Relaxed structures from a DFT study of an O vacancy holding one H in amorphous In-Si oxide (In:Si = 14:1)

They can include metastable forms and reference structures, such as a clean host or a free molecule. Learned potentials proposed many of the starting structures, and made any amorphous part.

A periodic cell (HIn56O91Si4, charge +1), relaxed in r2SCAN:
152
Lattice="12.5791 0 0 0 12.5791 0 0 0 12.5791" pbc="T T T"
In 2.349 10.467 0.026
O 2.971 4.904 0.084
O 6.215 8.83 0.211
O 0.363 9.81 0.164
O 7.515 6.377 0.319
In 8.441 4.307 0.425
O 12.167 4.751 0.609
In 7.596 0.536 0.808
In 0.279 0.677 0.936
O 5.436 0.143 0.961
In 3.606 1.392 1.064
O 11.116 1.963 1.148
O 1.605 2.37 1.207
O 7.619 2.608 1.22
O 3.852 7.144 1.245
O 7.509 10.731 1.325
O 9.757 5.481 1.422
O 11.117 7.874 1.418
In 0.21 6.532 1.485
O 4.538 3.31 1.57
In 6.076 7.155 1.598
In 5.309 10.619 1.587
O 10.72 10.988 1.584
O 3.204 10.2 1.914
In 12.224 9.596 2.24
In 11.23 4.076 2.427
In 6.381 3.425 2.648
O 1.536 5.296 2.643
O 8.476 0.159 2.828
O 1.074 8.069 2.757
O 5.381 8.702 2.814
O 2.996 0.828 2.942
In 3.464 4.816 2.881
O 5.427 5.551 2.886
H 8.201 7.559 2.909
In 9.122 10.665 2.945
O 0.013 0.574 2.97
In 10.415 1.089 2.989
In 3.176 8.284 3.013
O 9.691 2.957 3.315
In 9.922 7.226 3.317
O 11.575 6.009 3.398
O 0.908 10.88 3.461
In 1.455 2.152 3.578
O 5.285 11.413 3.628
In 3.08 11.526 3.605
O 10.611 9.302 3.757
O 7.631 4.618 3.852
O 6.052 1.907 3.975
O 12.407 3.299 4.084
In 6.885 0.029 4.444
In 0.84 6.428 4.36
Si 0.103 11.996 4.404
O 3.033 3.372 4.457
O 3.011 6.697 4.522
O 11.017 12.273 4.521
O 7.756 10.46 4.57
In 5.742 9.561 4.697
O 3.377 9.726 4.665
In 6.382 5.868 4.87
O 1.26 0.433 5.102
In 8.727 3.368 5.122
O 9.707 7.549 5.555
O 5.607 7.644 5.561
O 0.348 8.096 5.646
In 5.005 2.445 5.684
O 9.934 4.971 5.845
O 0.033 10.893 5.794
In 11.085 9.203 5.852
In 1.75 9.751 5.916
O 8.369 0.172 6.03
O 4.97 4.672 6.016
O 10.236 2.289 6.112
In 11.683 3.767 6.145
O 0.49 5.378 6.155
O 5.618 0.439 6.299
O 7.127 3.034 6.43
In 2.324 3.973 6.367
In 10.481 0.332 6.494
Si 9.298 6.306 6.539
In 3.877 6.87 6.493
O 7.681 6.044 6.608
O 6.017 10.028 6.709
In 8.076 10.665 6.842
O 10.158 10.829 6.94
O 0.766 2.705 7.025
O 3.446 2.271 7.113
In 1.564 0.644 7.191
O 2.725 11.348 7.266
O 2.47 8.416 7.375
In 0.626 7.086 7.549
In 7.355 1.243 7.571
O 2.582 5.619 7.58
In 6.224 4.599 7.791
In 5.024 11.569 7.785
O 12.084 0.243 7.931
O 9.956 6.501 8.025
O 11.658 8.776 8.016
O 8.288 8.898 8.035
In 6.287 8.299 8.09
O 5.184 6.513 8.176
O 11.336 4.01 8.429
O 7.151 11.83 8.441
In 11.624 10.865 8.556
O 6.021 2.506 8.745
In 2.618 9.912 8.909
O 4.704 9.682 9.012
In 0.371 3.005 9.137
O 1.864 1.389 9.202
O 8.815 1.396 9.183
In 3.951 2.129 9.249
O 7.737 4.689 9.251
In 9.875 8.317 9.281
O 4.32 0.03 9.444
In 9.841 4.855 9.452
O 1.165 7.043 9.527
In 2.899 5.714 9.632
O 0.836 10.815 9.68
O 4.3 4.168 9.871
O 10.05 10.731 9.978
O 6.554 7.953 10.188
In 8.354 12.102 10.176
In 7.502 2.728 10.285
O 1.514 4.269 10.306
In 0.971 0.169 10.588
O 9.266 6.5 10.675
In 7.094 6.123 10.774
O 2.596 9.197 10.91
In 0.608 8.371 11.032
In 4.862 8.897 10.986
O 12.479 2.201 11.063
O 11.126 8.448 11.056
O 3.962 6.831 11.218
O 6.947 0.979 11.301
O 9.402 3.433 11.253
O 7.047 10.793 11.275
In 5.185 12.473 11.319
O 4.032 1.84 11.584
In 10.529 1.653 11.712
O 6.642 4.213 11.668
O 11.892 12.376 11.809
In 4.642 3.8 11.954
O 9.261 0.021 12.121
In 10.747 10.572 12.055
O 4.418 10.676 12.1
In 1.075 3.733 12.257
O 8.948 9.174 12.368
Si 3.056 6.533 12.549
O 1.526 7.061 12.472
Si 7.492 9.835 12.492
O 2.041 12.533 12.471
In 9.764 7.207 12.577

A periodic cell (HIn56O91Si4, charge +1), relaxed in HSE06:
152
Lattice="12.5791 0 0 0 12.5791 0 0 0 12.5791" pbc="T T T"
In 9.741 7.194 0.023
In 2.343 10.463 0.03
O 2.975 4.898 0.095
O 6.201 8.841 0.208
O 0.372 9.791 0.16
O 7.485 6.365 0.326
In 8.418 4.293 0.418
O 12.198 4.742 0.672
In 7.582 0.539 0.798
O 5.439 0.122 0.967
In 0.28 0.683 0.95
In 3.601 1.377 1.078
O 11.116 1.954 1.156
O 1.61 2.362 1.203
O 7.598 2.607 1.224
O 3.838 7.17 1.215
O 7.514 10.71 1.33
O 9.754 5.454 1.376
O 11.122 7.861 1.41
In 0.22 6.54 1.506
O 4.533 3.286 1.581
In 6.031 7.149 1.571
In 5.318 10.603 1.58
O 10.7 10.943 1.562
O 3.22 10.187 1.899
In 12.224 9.597 2.228
In 11.228 4.095 2.449
In 6.365 3.385 2.663
O 1.582 5.36 2.658
O 8.477 0.157 2.821
O 1.073 8.087 2.763
O 5.378 8.693 2.804
O 2.975 0.814 2.942
In 3.467 4.771 2.868
O 5.407 5.543 2.861
H 8.25 7.527 2.927
In 9.12 10.67 2.938
O 0.001 0.606 2.975
In 10.403 1.098 2.984
In 3.175 8.274 3.023
O 9.709 2.964 3.317
In 9.962 7.265 3.34
O 11.589 6.028 3.401
O 0.905 10.922 3.401
In 1.45 2.144 3.608
O 5.294 11.394 3.627
In 3.087 11.51 3.57
O 10.62 9.318 3.759
O 7.597 4.572 3.853
O 6.023 1.878 3.99
O 12.436 3.339 4.09
In 0.855 6.433 4.378
Si 0.104 12.005 4.379
In 6.885 0.018 4.451
O 3.01 3.386 4.462
O 11.015 12.268 4.494
O 2.998 6.748 4.57
O 7.76 10.462 4.568
In 5.761 9.553 4.687
O 3.362 9.743 4.652
In 6.377 5.865 4.83
O 1.228 0.451 5.112
In 8.76 3.391 5.122
O 5.604 7.632 5.49
O 9.754 7.556 5.571
In 5.037 2.443 5.715
O 0.362 8.105 5.66
O 0.053 10.88 5.741
O 9.985 4.974 5.833
In 11.111 9.223 5.849
In 1.768 9.759 5.923
O 8.367 0.162 6.036
O 5.015 4.647 5.995
O 10.268 2.284 6.076
In 11.713 3.761 6.152
O 0.517 5.39 6.179
O 5.635 0.435 6.32
O 7.176 3.014 6.423
In 2.345 3.984 6.382
In 10.478 0.325 6.453
O 7.726 6.015 6.542
Si 9.334 6.3 6.526
In 3.909 6.89 6.504
O 6.029 10.008 6.713
In 8.085 10.66 6.85
O 10.162 10.826 6.924
O 3.458 2.281 7.103
O 0.787 2.727 7.052
In 1.536 0.639 7.199
O 2.722 11.361 7.27
O 2.478 8.439 7.39
In 0.653 7.111 7.54
In 7.357 1.237 7.576
O 2.639 5.623 7.594
In 6.316 4.624 7.724
In 5.043 11.564 7.79
O 12.064 0.23 7.88
O 9.95 6.487 8.028
O 11.66 8.801 8.016
O 5.282 6.525 8.102
In 6.298 8.338 8.146
O 8.296 8.912 8.081
O 11.306 3.971 8.445
O 7.164 11.82 8.438
In 11.606 10.882 8.566
O 6.019 2.557 8.72
In 2.61 9.943 8.911
O 4.694 9.699 9.028
O 1.849 1.386 9.207
O 8.772 1.402 9.184
In 3.958 2.126 9.22
In 0.35 2.994 9.153
O 7.745 4.704 9.257
In 9.904 8.298 9.267
O 4.359 0.056 9.431
In 9.839 4.848 9.466
O 1.134 7.039 9.516
O 0.838 10.872 9.649
In 2.819 5.675 9.66
O 4.189 4.12 9.921
O 10.061 10.79 9.994
O 6.499 7.928 10.218
In 8.346 12.117 10.186
In 7.481 2.731 10.277
O 1.405 4.298 10.341
In 0.963 0.178 10.614
O 9.279 6.493 10.69
In 7.11 6.12 10.78
O 2.566 9.214 10.898
In 0.603 8.351 11.04
O 11.13 8.476 11.03
In 4.824 8.892 10.995
O 12.462 2.183 11.07
O 3.903 6.828 11.193
O 6.923 0.987 11.297
O 9.38 3.417 11.257
O 7.061 10.802 11.288
In 5.172 12.476 11.325
O 4.032 1.81 11.618
In 10.524 1.658 11.74
O 6.615 4.213 11.652
O 11.894 12.372 11.843
In 4.627 3.771 11.96
In 10.752 10.564 12.043
O 9.241 0.058 12.123
O 4.406 10.678 12.085
In 1.059 3.723 12.28
O 8.937 9.152 12.358
Si 3.038 6.523 12.543
O 1.504 7.035 12.467
Si 7.492 9.829 12.491
O 2.025 12.519 12.483

A periodic cell (HIn56O91Si4, charge -1), relaxed in r2SCAN:
152
Lattice="12.5791 0 0 0 12.5791 0 0 0 12.5791" pbc="T T T"
In 2.3 10.459 0.031
O 2.932 4.898 0.085
In 9.636 7.244 0.053
O 6.181 8.831 0.16
O 0.33 9.793 0.183
O 7.513 6.403 0.282
In 8.379 4.288 0.446
O 12.087 4.722 0.648
In 7.554 0.518 0.806
O 5.361 0.156 0.945
In 0.241 0.658 0.956
In 3.553 1.373 1.052
O 11.06 1.908 1.149
O 7.382 10.858 1.126
O 1.552 2.357 1.206
O 3.796 7.197 1.196
O 7.572 2.581 1.25
O 11.06 7.876 1.403
O 9.664 5.451 1.496
In 0.133 6.521 1.503
In 6.018 7.164 1.534
O 4.474 3.268 1.553
In 5.261 10.633 1.571
O 10.714 11.012 1.606
O 3.155 10.214 1.917
H 8.58 8.755 2.312
In 12.199 9.593 2.274
In 11.155 4.067 2.484
O 1.542 5.308 2.61
In 6.282 3.371 2.679
O 5.478 5.51 2.724
O 1.057 8.062 2.747
O 8.448 0.027 2.809
O 5.353 8.735 2.752
In 9.015 10.446 2.834
O 2.946 0.815 2.931
In 10.369 0.948 2.948
In 3.488 4.868 2.937
O 0.002 0.578 2.989
In 3.152 8.29 2.993
O 9.702 2.838 3.363
O 11.545 6.037 3.391
In 9.821 7.266 3.375
O 0.907 10.886 3.492
In 1.436 2.177 3.574
O 5.271 11.393 3.623
In 3.073 11.528 3.616
O 10.701 9.284 3.819
O 5.951 1.788 3.948
O 7.451 4.386 4.016
O 12.407 3.343 4.098
O 3.002 3.373 4.439
In 0.83 6.398 4.35
In 7.193 6.395 4.393
Si 0.122 12.009 4.441
In 6.907 12.563 4.437
O 3.046 6.648 4.46
O 7.721 10.446 4.622
O 11.052 12.286 4.579
In 5.716 9.534 4.689
O 3.387 9.707 4.655
O 1.267 0.464 5.117
In 8.775 3.331 5.164
O 5.715 7.546 5.353
O 0.423 8.091 5.64
In 5.014 2.375 5.696
O 9.825 7.59 5.691
O 10.014 4.976 5.838
O 0.093 10.912 5.848
In 11.174 9.233 5.878
O 8.395 0.185 6.023
In 1.803 9.746 5.956
O 10.268 2.318 6.218
In 11.747 3.771 6.162
O 4.748 4.463 6.208
O 0.553 5.376 6.161
O 5.647 0.382 6.305
In 4.129 6.605 6.324
O 7.145 2.97 6.44
In 2.451 3.959 6.425
In 10.493 0.345 6.52
O 7.791 6.037 6.529
Si 9.406 6.298 6.585
O 5.994 9.964 6.723
In 8.092 10.633 6.814
O 10.173 10.842 6.96
O 3.42 2.102 7.107
O 0.824 2.747 7.057
In 1.621 0.669 7.201
O 2.767 11.37 7.266
In 0.752 7.097 7.531
O 2.462 8.474 7.456
In 7.357 1.205 7.584
In 6.387 4.64 7.592
O 2.636 5.705 7.576
In 5.026 11.544 7.784
O 12.113 0.279 7.952
O 11.703 8.81 8.043
O 5.345 6.494 8.068
O 9.998 6.471 8.094
In 6.281 8.342 8.146
O 8.295 8.907 8.082
O 7.167 11.794 8.409
O 11.32 3.979 8.459
In 11.646 10.894 8.565
O 6.017 2.457 8.752
In 2.61 9.957 8.935
O 4.695 9.691 9.053
O 1.866 1.405 9.24
O 8.814 1.377 9.202
In 0.355 2.981 9.154
O 7.755 4.661 9.219
In 3.966 2.106 9.251
In 9.913 8.329 9.28
O 4.305 12.574 9.443
In 9.861 4.835 9.518
O 1.098 6.985 9.549
In 2.834 5.678 9.645
O 0.848 10.864 9.703
O 4.225 4.138 9.908
O 10.069 10.76 9.973
O 6.488 7.911 10.209
In 8.347 12.08 10.16
In 7.47 2.716 10.274
O 1.434 4.275 10.342
In 0.957 0.197 10.613
In 7.093 6.086 10.728
O 9.261 6.485 10.709
O 2.546 9.179 10.921
In 0.57 8.342 11.032
In 4.794 8.867 11
O 12.438 2.194 11.081
O 11.102 8.473 11.063
O 6.945 10.76 11.115
O 3.889 6.816 11.201
O 6.93 0.963 11.304
O 9.363 3.414 11.278
In 5.165 12.451 11.314
O 4.007 1.815 11.567
In 10.491 1.625 11.712
O 6.611 4.207 11.663
O 11.877 12.366 11.817
In 4.603 3.778 11.974
In 10.724 10.573 12.068
O 4.364 10.663 12.098
O 9.233 12.566 12.109
O 8.881 9.229 12.239
In 1.02 3.743 12.293
Si 7.413 9.867 12.374
Si 2.991 6.521 12.541
O 1.451 7.02 12.469
O 2.01 12.528 12.492

A periodic cell (HIn56O91Si4, charge -1), relaxed in HSE06:
152
Lattice="12.5791 0 0 0 12.5791 0 0 0 12.5791" pbc="T T T"
In 2.279 10.454 0.032
O 2.943 4.894 0.091
In 9.581 7.218 0.111
O 6.169 8.834 0.145
O 0.329 9.762 0.182
O 7.482 6.39 0.304
In 8.36 4.25 0.439
O 12.119 4.712 0.689
In 7.534 0.516 0.799
O 5.341 0.14 0.942
In 0.238 0.665 0.98
In 3.547 1.365 1.063
O 7.364 10.865 1.103
O 11.052 1.903 1.169
O 1.554 2.351 1.2
O 3.774 7.219 1.165
O 7.541 2.572 1.271
O 11.043 7.851 1.407
O 9.66 5.396 1.45
In 0.131 6.525 1.515
In 5.973 7.164 1.515
O 4.468 3.244 1.559
In 5.259 10.622 1.555
O 10.7 10.961 1.582
O 3.16 10.206 1.9
H 8.534 8.79 2.303
In 12.19 9.586 2.267
In 11.155 4.078 2.491
O 1.567 5.355 2.614
In 6.269 3.366 2.701
O 5.463 5.487 2.661
O 1.051 8.072 2.749
O 5.337 8.735 2.731
O 8.45 0.02 2.806
In 9.013 10.446 2.824
O 2.933 0.807 2.938
In 3.487 4.852 2.913
O 12.567 0.613 2.998
In 10.35 0.975 2.964
In 3.143 8.29 2.988
O 9.7 2.863 3.368
O 11.562 6.04 3.394
In 9.862 7.281 3.43
O 0.902 10.929 3.429
In 1.44 2.175 3.598
O 5.274 11.379 3.615
In 3.075 11.512 3.583
O 10.703 9.277 3.825
O 5.954 1.788 3.979
O 12.421 3.361 4.092
O 7.409 4.381 4.056
O 2.982 3.405 4.441
In 0.848 6.4 4.359
In 7.31 6.404 4.384
Si 0.122 12.024 4.412
In 6.906 12.554 4.438
O 3.068 6.66 4.456
O 11.047 12.278 4.549
O 3.371 9.713 4.645
O 7.716 10.451 4.63
In 5.73 9.524 4.671
O 1.238 0.485 5.122
In 8.793 3.359 5.172
O 5.766 7.516 5.237
O 0.455 8.093 5.646
In 5.044 2.36 5.736
O 9.899 7.594 5.747
O 0.111 10.905 5.788
O 10.059 4.976 5.862
In 11.211 9.252 5.883
O 8.391 0.182 6.022
In 1.823 9.77 5.977
O 10.297 2.31 6.168
In 11.774 3.762 6.157
O 4.791 4.426 6.219
O 0.584 5.378 6.168
In 4.233 6.53 6.238
O 5.66 0.377 6.319
In 2.463 3.972 6.432
In 10.491 0.338 6.479
O 7.192 2.965 6.463
O 7.852 6.032 6.514
Si 9.459 6.298 6.611
O 5.991 9.937 6.719
In 8.098 10.625 6.816
O 10.173 10.845 6.945
O 3.418 2.114 7.104
O 0.839 2.776 7.083
In 1.606 0.683 7.203
O 2.78 11.41 7.261
In 0.802 7.116 7.521
O 2.381 8.571 7.538
In 7.364 1.192 7.589
In 6.454 4.65 7.57
O 2.702 5.74 7.552
In 5.044 11.538 7.785
O 12.101 0.272 7.89
O 5.427 6.512 7.966
O 11.705 8.856 8.045
O 10.006 6.462 8.136
O 8.295 8.92 8.123
In 6.283 8.37 8.187
O 7.175 11.779 8.399
O 11.288 3.94 8.488
In 11.634 10.925 8.576
O 6.011 2.453 8.745
In 2.605 10.053 8.963
O 4.685 9.707 9.066
O 1.85 1.412 9.245
O 8.775 1.371 9.204
In 3.965 2.098 9.241
In 0.341 2.984 9.168
O 7.759 4.661 9.236
In 9.945 8.335 9.259
O 4.316 12.576 9.437
O 1.057 6.929 9.536
In 9.86 4.824 9.552
In 2.798 5.65 9.635
O 0.847 10.956 9.689
O 4.178 4.113 9.924
O 10.08 10.819 9.99
O 6.414 7.853 10.217
In 8.337 12.085 10.169
In 7.452 2.704 10.269
O 1.407 4.266 10.364
In 0.95 0.233 10.652
In 7.118 6.077 10.75
O 9.27 6.455 10.761
O 2.504 9.198 10.909
In 0.569 8.303 11.016
O 11.117 8.511 11.019
In 4.758 8.859 10.999
O 12.42 2.188 11.088
O 6.954 10.751 11.101
O 3.826 6.82 11.172
O 6.899 0.961 11.306
O 9.34 3.381 11.285
In 5.146 12.448 11.317
O 3.996 1.801 11.58
In 10.489 1.619 11.746
O 6.595 4.197 11.658
O 11.877 12.369 11.861
In 4.594 3.756 11.975
O 9.208 0.022 12.11
In 10.744 10.551 12.057
O 4.344 10.657 12.082
O 8.869 9.207 12.237
In 1.019 3.738 12.308
Si 7.408 9.862 12.364
Si 2.969 6.513 12.529
O 1.425 6.991 12.461
O 1.996 12.517 12.512

A periodic cell (HIn56O91Si4, charge +1), relaxed in r2SCAN:
152
Lattice="12.5791 0 0 0 12.5791 0 0 0 12.5791" pbc="T T T"
O 2.838 4.856 0.041
Si 2.922 6.489 0.028
In 2.326 10.478 0.063
O 7.999 6.371 0.236
O 6.353 8.677 0.218
O 0.302 9.837 0.177
In 8.532 4.288 0.406
O 11.901 4.72 0.698
In 7.552 0.55 0.816
In 0.312 0.707 0.941
O 5.399 0.154 0.965
In 3.592 1.449 1.026
O 11.092 1.937 1.142
O 1.562 2.413 1.186
O 7.666 2.615 1.247
O 7.439 10.728 1.31
O 3.596 6.966 1.405
O 10.986 7.772 1.356
O 4.501 3.377 1.542
In 0.131 6.483 1.524
In 5.268 10.631 1.641
O 10.674 11.077 1.632
O 3.152 10.231 1.944
In 6.803 7.332 1.966
O 9.403 5.052 2.162
In 12.167 9.589 2.223
In 6.322 3.405 2.613
O 1.47 5.206 2.643
In 11.274 3.966 2.657
O 1.003 8.06 2.734
O 8.391 0.1 2.816
In 10.386 0.87 2.843
In 3.497 5.017 2.839
O 5.574 5.587 2.833
O 5.361 8.732 2.779
O 2.994 0.848 2.886
H 8.742 4.757 2.881
In 9.013 10.594 2.917
O 0.046 0.62 2.982
In 3.141 8.306 2.983
In 9.783 7.206 3.244
O 11.538 6.036 3.393
O 0.864 10.882 3.405
In 1.52 2.203 3.554
O 9.85 2.687 3.557
In 3.029 11.568 3.635
O 10.55 9.272 3.691
O 5.228 11.433 3.668
O 7.65 4.438 3.902
O 6.002 1.894 3.959
O 12.519 3.321 4.241
In 0.808 6.405 4.35
O 3.081 3.424 4.443
Si 0.122 11.999 4.386
In 6.836 0.031 4.462
O 2.998 6.673 4.476
O 11.047 12.279 4.525
O 7.695 10.445 4.583
In 5.667 9.549 4.71
O 3.341 9.727 4.652
In 6.413 5.83 4.843
O 1.359 0.362 5.076
In 8.73 3.197 5.213
O 9.659 7.528 5.465
O 5.602 7.616 5.535
O 0.344 8.089 5.623
In 4.968 2.455 5.667
O 9.933 4.92 5.718
In 11.077 9.194 5.782
O 0.036 10.873 5.764
In 1.746 9.741 5.932
O 8.348 0.203 6.018
O 4.979 4.694 6.007
In 11.664 3.752 6.222
O 0.472 5.383 6.167
O 5.589 0.444 6.325
In 2.292 3.968 6.342
O 10.18 2.312 6.447
Si 9.302 6.25 6.424
In 10.479 0.324 6.468
O 7.07 3.01 6.456
In 3.892 6.812 6.468
O 7.696 5.974 6.562
O 5.967 10.021 6.726
In 8.046 10.667 6.819
O 10.137 10.812 6.894
O 0.769 2.686 7.049
O 3.431 2.269 7.119
In 1.587 0.64 7.186
O 2.497 8.389 7.343
O 2.719 11.321 7.311
In 0.634 7.073 7.522
In 7.324 1.242 7.602
O 2.578 5.598 7.587
In 6.209 4.605 7.794
In 4.987 11.559 7.805
O 12.117 0.213 7.895
O 10 6.459 7.882
O 11.649 8.78 7.945
O 8.248 8.895 7.999
In 6.238 8.319 8.121
O 5.187 6.509 8.175
O 11.402 4.08 8.438
O 7.139 11.826 8.434
In 11.615 10.86 8.526
O 5.996 2.532 8.785
In 2.605 9.834 8.929
In 9.888 8.277 9.109
O 4.687 9.656 9.083
O 1.866 1.39 9.219
O 8.76 1.438 9.235
In 0.396 3.013 9.152
In 3.947 2.126 9.271
O 7.726 4.687 9.267
In 9.82 4.846 9.351
O 4.318 0.022 9.475
O 1.201 7.162 9.492
In 2.839 5.735 9.659
O 0.816 10.768 9.689
O 4.231 4.187 9.878
O 10.057 10.863 9.95
O 6.532 7.929 10.204
In 8.322 12.123 10.176
In 7.451 2.753 10.333
O 1.38 4.373 10.339
O 9.329 6.583 10.464
In 0.982 0.138 10.568
In 7.17 6.142 10.8
O 11.12 8.556 10.929
In 0.591 8.42 11.041
O 2.58 9.21 10.971
O 12.449 2.234 11.061
In 4.845 8.822 11.067
O 6.922 0.985 11.328
O 9.413 3.472 11.25
O 3.878 6.829 11.314
O 6.975 10.809 11.266
In 5.17 12.43 11.345
O 4.063 1.869 11.572
In 10.519 1.665 11.698
O 6.624 4.293 11.735
O 11.917 12.427 11.816
In 4.594 3.869 11.95
In 10.702 10.723 12.04
O 9.249 0.034 12.131
O 4.442 10.604 12.176
In 0.911 3.801 12.29
In 9.831 7.447 12.292
O 8.977 9.357 12.313
O 1.374 6.99 12.439
O 2.057 12.541 12.446
Si 7.454 9.85 12.469

A periodic cell (HIn56O91Si4, charge +1), relaxed in HSE06:
152
Lattice="12.5791 0 0 0 12.5791 0 0 0 12.5791" pbc="T T T"
O 2.828 4.854 0.032
Si 2.904 6.484 0.034
In 2.318 10.468 0.065
O 8.005 6.368 0.215
O 6.357 8.694 0.223
O 0.31 9.813 0.171
In 8.498 4.288 0.405
O 11.934 4.705 0.74
In 7.541 0.565 0.815
O 5.403 0.138 0.971
In 0.322 0.706 0.97
In 3.596 1.447 1.049
O 11.101 1.924 1.16
O 1.57 2.401 1.185
O 7.625 2.626 1.246
O 10.984 7.747 1.334
O 7.446 10.726 1.317
O 3.578 6.968 1.404
In 0.137 6.483 1.54
O 4.492 3.374 1.557
In 5.276 10.619 1.635
O 10.659 11.033 1.616
O 3.167 10.21 1.929
In 6.818 7.354 1.968
O 9.4 5.041 2.142
In 12.162 9.581 2.209
In 6.305 3.396 2.633
In 11.278 3.982 2.674
O 1.488 5.238 2.663
O 0.996 8.066 2.743
O 8.397 0.107 2.812
O 5.567 5.583 2.827
O 5.364 8.737 2.773
O 2.977 0.837 2.892
In 10.38 0.895 2.859
H 8.749 4.749 2.856
In 3.498 5.021 2.872
In 9.017 10.607 2.921
O 0.038 0.649 2.998
In 3.138 8.296 2.988
In 9.791 7.213 3.226
O 0.863 10.921 3.334
O 11.54 6.047 3.394
O 9.849 2.71 3.54
In 1.523 2.193 3.591
In 3.029 11.548 3.6
O 10.546 9.265 3.68
O 5.229 11.424 3.667
O 7.644 4.43 3.894
O 5.986 1.887 3.977
O 12.529 3.335 4.243
In 0.81 6.4 4.365
Si 0.125 11.999 4.356
In 6.831 0.028 4.467
O 3.064 3.436 4.464
O 2.996 6.684 4.497
O 11.042 12.254 4.491
O 3.324 9.735 4.638
O 7.694 10.451 4.58
In 5.676 9.549 4.704
In 6.424 5.837 4.815
O 1.335 0.366 5.085
In 8.754 3.219 5.204
O 9.697 7.517 5.458
O 5.593 7.609 5.469
O 0.362 8.083 5.638
In 4.986 2.461 5.692
O 9.979 4.908 5.713
O 0.053 10.843 5.695
In 11.099 9.194 5.766
In 1.763 9.742 5.943
O 8.339 0.183 6.023
O 5.022 4.685 5.989
In 11.689 3.733 6.231
O 0.499 5.38 6.191
O 5.599 0.447 6.341
In 10.473 0.298 6.426
O 10.211 2.285 6.376
O 7.11 2.996 6.448
In 2.308 3.976 6.371
Si 9.34 6.236 6.403
O 7.737 5.951 6.51
In 3.931 6.811 6.474
O 5.974 10.007 6.732
In 8.051 10.66 6.825
O 10.138 10.794 6.872
O 3.445 2.285 7.122
O 0.79 2.695 7.076
In 1.558 0.627 7.193
O 2.724 11.331 7.312
O 2.503 8.409 7.365
In 0.672 7.089 7.517
In 7.32 1.238 7.599
O 2.627 5.609 7.606
In 6.291 4.623 7.738
O 12.098 0.183 7.829
In 5.006 11.561 7.81
O 10.011 6.432 7.873
O 11.65 8.798 7.938
O 8.257 8.906 8.041
O 5.287 6.519 8.107
In 6.248 8.355 8.173
O 11.356 3.998 8.446
O 7.151 11.82 8.431
In 11.594 10.867 8.537
O 5.989 2.584 8.764
In 2.601 9.872 8.933
In 9.916 8.231 9.076
O 4.68 9.672 9.099
O 1.851 1.374 9.226
O 8.712 1.454 9.224
In 0.377 2.991 9.169
In 3.951 2.128 9.258
O 7.742 4.695 9.27
In 9.826 4.834 9.362
O 4.361 0.048 9.468
O 1.158 7.137 9.495
In 2.761 5.699 9.698
O 0.817 10.823 9.658
O 4.13 4.152 9.93
O 10.079 10.96 9.976
O 6.484 7.906 10.233
In 8.312 12.153 10.182
In 7.43 2.761 10.325
O 1.284 4.383 10.362
O 9.343 6.576 10.456
In 0.976 0.144 10.603
In 7.183 6.139 10.793
O 11.112 8.562 10.896
In 0.578 8.402 11.049
O 2.547 9.227 10.955
O 12.438 2.212 11.068
In 4.814 8.818 11.077
O 6.907 0.999 11.33
O 9.394 3.459 11.273
O 3.828 6.84 11.306
O 6.981 10.835 11.278
In 5.165 12.435 11.356
O 4.065 1.847 11.605
In 10.523 1.676 11.741
O 6.597 4.3 11.713
O 11.928 12.428 11.865
In 4.58 3.848 11.966
In 10.681 10.756 12.042
O 9.236 0.071 12.139
O 4.435 10.601 12.168
In 0.905 3.783 12.311
In 9.821 7.47 12.274
O 8.971 9.37 12.291
O 1.357 6.982 12.447
Si 7.454 9.865 12.47
O 2.048 12.522 12.462
